With HSEsol, of the electrons alone, at long wavelengths, we obtain for Tl2BaHfTe4 (I-42m, tetragonal) a Δn of 0.236 and a refractive index n of 2.906.
With DFT-PBEsol, we obtain for Y4PtAu3Sn4 (P-43m) a ΔEf of -0.96 eV/atom.
Calculations on the CsDyCdTe3 (130) surface (Cmcm, orthorhombic) with r2SCAN+rVV10 yield an E_surf of 0.39 J m-2.
With r2SCAN+rVV10, we obtain for LiInSi (P6_3mc, hexagonal) (temperature: 300) a κph ∥ c (300 K, BTE, r2SCAN) of 6.79 W/(m K).